{"formula": "the gas-phase reaction Ru(cyclo[CHCHCHCHN])(EtCp) + C6H5OH → Ru(OC6H5)(cyclo[CHCHCHCHN]) + EtCpH", "case": "second reactant: a molecular model of a phenolic hydroxyl; surface modeled: an oxidised carbon mask, or a resist; EtCpH: 1-ethylcyclopentadiene", "xc": "transition-state theory with Eckart tunneling on PW6B95-D3(BJ)//ωB97X-D3(BJ)", "remark": "not checked against measurements; part of the path wasn't followed, so the barrier may be higher", "log₁₀[k∞(100 °C)/(cm³ molec⁻¹ s⁻¹)]": -42.3, "log₁₀[k∞(200 °C)/(cm³ molec⁻¹ s⁻¹)]": -36.7, "log₁₀[k∞(300 °C)/(cm³ molec⁻¹ s⁻¹)]": -33.0, "log₁₀[k∞(400 °C)/(cm³ molec⁻¹ s⁻¹)]": -30.5}
{"formula": "the gas-phase protolysis SiBr3Cl + HCl → SiBr2Cl2 + HBr", "xc": "PBE0-D3(BJ)//ωB97X-D3(BJ)", "ΔH of reaction at 298 K [kJ/mol]": -4.5}